Calculated properties

Ru2HfIn (space group P4/mmm), Mössbauer hyperfine parameters of 99Ru | r2SCAN | ruthenium isomer shift referenced to metallic ruthenium -0.44 mm/s | e²qQ for Ru -0.23 mm/s | Vzz at the Ru nucleus -2.99 ×10²¹ V/m² | asymmetry parameter of the electric field gradient at Ru 0.00